Simulation summary

Calculations on CoNbSe₄ [#187] with rev-vdW-DF2 yield a density of states within about 0.2 eV of the Fermi level of 0.798 states/eV per atom.

Calculations on LiRhAl₂ [#225] (in the LiRhGa₂ lattice) with revPBE yield a density of states within about 0.2 eV of the Fermi level of 0.378 states/eV per atom and a mean Fermi velocity of 8.020 10⁵ m/s.

With LDA, we obtain for RuCoAl₂ [#123] (sheared by +2.25% between the [110] and [001] axes) a density of states within about 0.2 eV of the Fermi level of 0.594 states/eV per atom and a mean Fermi velocity of 3.804 10⁵ m/s.

With r2SCAN, we obtain for LiPd₂Pb [#225] a density of states within about 0.2 eV of the Fermi level of 0.401 states/eV per atom, a mean Fermi velocity of 8.429 10⁵ m/s, an elastic constant C11 of 98.39 GPa, an elastic constant C12 of 103.3 GPa and an elastic constant C44 of 39.02 GPa.

Calculations on InPN₂ [#156] with vdW-DF-C09 yield a density of states within about 0.2 eV of the Fermi level of 0.212 states/eV per atom and a mean Fermi velocity of 4.834 10⁵ m/s.

With r2SCAN, we obtain for WSi₂ (tungsten disilicide) [#123] a density of states within about 0.2 eV of the Fermi level of 0.489 states/eV per atom.

With PBEsol, we obtain for RhCuAl2 [C2/m] a density of states within about 0.2 eV of the Fermi level of 0.347 states/eV per atom and a mean Fermi velocity of 6.992 10⁵ m/s.

Calculations on SnGe [I-4m2] with rev-vdW-DF2 yield a density of states within about 0.2 eV of the Fermi level of 0.429 states/eV per atom and a mean Fermi velocity of 12.29 10⁵ m/s.

With WC, we obtain for IrNi₃Si₂ [#164] (in the CoNi₃Si₂ lattice) a density of states within about 0.2 eV of the Fermi level of 0.371 states/eV per atom.

With PBE, we obtain for ordered Hf₀.₅Ti₀.₅Ge [#51] ((001)-plane biaxial strain: +3%) a density of states within about 0.2 eV of the Fermi level of 0.474 states/eV per atom.

With r2SCAN, we obtain for ordered W₀.₅Mo₀.₅ [#166] a density of states within about 0.2 eV of the Fermi level of 0.715 states/eV per atom, a mean Fermi velocity of 6.946 10⁵ m/s and an energy relative to the Cmme structure of 427.7 meV/atom.

Calculations on Na2MnSnTe4 [Cm] with LDA yield a density of states within about 0.2 eV of the Fermi level of 0.425 states/eV per atom, a spin polarisation near the Fermi level of 37.57 % and a largest spin moment on one atom of 3.514 μB.

Calculations on B2 NiAl [Pm-3m] with LAK yield a density of states within about 0.2 eV of the Fermi level of 0.430 states/eV per atom and a mean Fermi velocity of 7.070 10⁵ m/s.

With LDA, we obtain for CdI2-type platinum diselenide ((0001)-plane biaxial strain: -1%) a density of states within about 0.2 eV of the Fermi level of 0.254 states/eV per atom and a mean Fermi velocity of 4.749 10⁵ m/s.

With PBE, we obtain for HfMoCN [#156] a density of states within about 0.2 eV of the Fermi level of 0.369 states/eV per atom and a mean Fermi velocity of 3.500 10⁵ m/s.

Calculations on rock salt scandium mononitride (-3.6% [110] uniaxial strain) with RPBE yield a density of states within about 0.2 eV of the Fermi level of 0.022 states/eV per atom, an energy relative to the unstrained cell of 18.66 meV/atom and a uniaxial stress, positive in tension of -14.19 GPa.

With TPSS, we obtain for hcp rhenium (pressure: 2.5 GPa) a density of states within about 0.2 eV of the Fermi level of 0.835 states/eV per atom and a mean Fermi velocity of 5.516 10⁵ m/s.

Calculations on InScAsI [#187] (in the InGaAsI lattice) with LDA (remark: doubtful: it relaxed to a cell whose proportions differ from the given one's by over 8%) yield a density of states within about 0.2 eV of the Fermi level of 0.501 states/eV per atom.

Calculations on Ba2TiRuO6 [P4/mmm] (-3% biaxial strain in the (001) plane) with r2SCAN yield a density of states within about 0.2 eV of the Fermi level of 0.161 states/eV per atom, a spin polarisation near the Fermi level of -11.44 % and a largest spin moment on one atom of 1.251 μB.

With PBE+D3(BJ), we obtain for NbPtTe4 [P2/m] (at 4.5 GPa) a density of states within about 0.2 eV of the Fermi level of 0.633 states/eV per atom.

Calculations on Mn₃IrN [#221] ((001)-plane biaxial strain: +1%, cell clamped out of plane) with PBEsol (remark: doubtful) yield a density of states within about 0.2 eV of the Fermi level of 1.299 states/eV per atom, an energy relative to the unstrained cell of 4.866 meV/atom and a mean in-plane stress, positive in tension of 7.820 GPa.

Calculations on InTe3 [R3m] with PBEsol+SOC yield a density of states within about 0.2 eV of the Fermi level of 0.586 states/eV per atom and a mean Fermi velocity of 5.260 10⁵ m/s.

With r2SCAN, we obtain for Pb₂BiNbO₆ [#123] a density of states within about 0.2 eV of the Fermi level of 0.182 states/eV per atom.

With PBEsol, we obtain for PtZnSeTe [#123] (-1.2% [110] uniaxial strain) a density of states within about 0.2 eV of the Fermi level of 0.328 states/eV per atom, a mean Fermi velocity of 9.835 10⁵ m/s, an energy relative to the unstrained cell of 1.805 meV/atom and a uniaxial stress, positive in tension of -2.553 GPa.

With PBEsol, we obtain for Ni₃Au [#44] ((010)-plane biaxial strain: +1%) a density of states within about 0.2 eV of the Fermi level of 1.717 states/eV per atom, a mean Fermi velocity of 1.715 10⁵ m/s, a spin polarisation near the Fermi level of -76.34 %, a largest spin moment on one atom of 0.564 μB, an energy relative to the unstrained cell of 2.854 meV/atom and a mean in-plane stress, positive in tension of 3.387 GPa.

Calculations on CoPd₃Ge₂Si₂ [#6] (pressure: 3 GPa) with optB88-vdW yield a density of states within about 0.2 eV of the Fermi level of 0.307 states/eV per atom.

Calculations on TaP (tantalum phosphide) [#189] with PBE yield a density of states within about 0.2 eV of the Fermi level of 0.354 states/eV per atom, a shear modulus (Hill average) of 55.95 GPa, a Young's modulus (Hill average) of 150.3 GPa, an elastic constant C11 of 205.8 GPa, an elastic constant C12 of 139.7 GPa and an elastic constant C13 of 116.8 GPa.

Calculations on Li₃Mg₅ [#156] with WC yield a density of states within about 0.2 eV of the Fermi level of 0.415 states/eV per atom.

Calculations on InAlO3 [Pm-3m] (on the lattice of YAlO3) with PBEsol yield a density of states within about 0.2 eV of the Fermi level of 0.260 states/eV per atom.

Calculations on BaSnNb₂O₆ [#123] (in the PbSnNb₂O₆ lattice) with LAK yield a density of states within about 0.2 eV of the Fermi level of 0.295 states/eV per atom.

Calculations on Hf₂TiVN₄ [#65] ((001)-plane biaxial strain: +1%) with LDA yield a density of states within about 0.2 eV of the Fermi level of 0.456 states/eV per atom, a spin polarisation near the Fermi level of -5.57 % and a largest spin moment on one atom of 0.874 μB.

With LDA, we obtain for KInSn [F-43m] (remark: doubtful) a density of states within about 0.2 eV of the Fermi level of 0.073 states/eV per atom.